Computed values

YScN2 [P4/mmm] | DFT (r2SCAN) | elastic stiffness C11 377 GPa | elastic stiffness C12 83.9 GPa | elastic stiffness C13 95.2 GPa | elastic stiffness C33 373 GPa | elastic stiffness C44 148 GPa | elastic stiffness C66 133 GPa
Ga3SiCN3 [Pm, #6] | DFT (r2SCAN) | elastic stiffness C46 3.1 GPa
YAsO3 [P2_1/m, #11] | DFT (r2SCAN) (remark: elastically unstable) | elastic stiffness C11 203 GPa | elastic stiffness C12 46.0 GPa | elastic stiffness C13 89.3 GPa | elastic stiffness C22 198 GPa | elastic stiffness C23 64.8 GPa | elastic stiffness C33 225 GPa
K2PdTe3O12 [R-3m, #166] | DFT (r2SCAN) | elastic stiffness C11 252 GPa | elastic stiffness C12 65.8 GPa | elastic stiffness C13 59.2 GPa | elastic stiffness C33 181 GPa | elastic stiffness C44 79.0 GPa | elastic stiffness C14 13.3 GPa
C6H8O6 [P2_1, #4] | r2SCAN+rVV10 | elastic stiffness C11 29.2 GPa | elastic stiffness C12 18.1 GPa | elastic stiffness C13 15.1 GPa | elastic stiffness C22 32.6 GPa | elastic stiffness C23 17.6 GPa | elastic stiffness C33 38.7 GPa
CuSb2 [Pnnm, #58] | DFT (r2SCAN) | elastic stiffness C44 19.0 GPa | elastic stiffness C55 23.4 GPa | elastic stiffness C66 29.0 GPa
ZrNbAl [I4/mmm, #139] | DFT (r2SCAN) (remark: elastically unstable) | elastic stiffness C11 148 GPa | elastic stiffness C12 155 GPa | elastic stiffness C13 76.5 GPa | elastic stiffness C33 247 GPa | elastic stiffness C44 64.3 GPa | elastic stiffness C66 101 GPa
Y4Ga2O9 [P2_1/c, #14] | DFT (r2SCAN) | elastic stiffness C11 213 GPa | elastic stiffness C12 69.1 GPa | elastic stiffness C13 81.1 GPa | elastic stiffness C22 216 GPa | elastic stiffness C23 86.9 GPa | elastic stiffness C33 210 GPa
BaLaMnNbO6 [P1, #1] | r2SCAN+U | elastic stiffness C11 247 GPa | elastic stiffness C12 105 GPa | elastic stiffness C13 93.4 GPa | elastic stiffness C22 221 GPa | elastic stiffness C23 90.0 GPa | elastic stiffness C33 216 GPa
Ca2NiIr3Ga4 [P-4m2, #115] | DFT (r2SCAN) | elastic stiffness C11 158 GPa | elastic stiffness C12 84.0 GPa | elastic stiffness C13 118 GPa | elastic stiffness C33 182 GPa | elastic stiffness C44 35.8 GPa | elastic stiffness C66 39.4 GPa
Ru3AlGe2 [P4/mmm] | DFT (r2SCAN) | elastic stiffness C11 434 GPa | elastic stiffness C12 134 GPa | elastic stiffness C13 131 GPa | elastic stiffness C33 433 GPa | elastic stiffness C44 48.6 GPa | elastic stiffness C66 78.0 GPa
Mn3Sn3Te2O16 [Cm, #8] | r2SCAN+U | elastic stiffness C46 -3.5 GPa
Sc3Zr3MnSb2 [P-62m, #189] | DFT (r2SCAN) | elastic stiffness C11 148 GPa | elastic stiffness C12 71.8 GPa | elastic stiffness C13 61.8 GPa | elastic stiffness C33 75.3 GPa | elastic stiffness C44 58.8 GPa
BaMo2O2(P2O7)2 [P21/c] | r2SCAN+U | elastic stiffness C44 33.0 GPa | elastic stiffness C55 36.8 GPa | elastic stiffness C66 51.7 GPa | elastic stiffness C15 -6.0 GPa | elastic stiffness C25 5.3 GPa | elastic stiffness C35 -23.5 GPa
C7H18N2O6 [P2_1, #4] | r2SCAN+rVV10 | elastic stiffness C44 10.1 GPa | elastic stiffness C55 3.6 GPa | elastic stiffness C66 4.8 GPa | elastic stiffness C15 4.3 GPa | elastic stiffness C25 -0.8 GPa | elastic stiffness C35 -0.8 GPa
La5Ge2Bi [I4/mcm] | DFT (r2SCAN) | elastic stiffness C11 89.5 GPa | elastic stiffness C12 30.7 GPa | elastic stiffness C13 33.0 GPa | elastic stiffness C33 65.5 GPa | elastic stiffness C44 27.9 GPa | elastic stiffness C66 28.2 GPa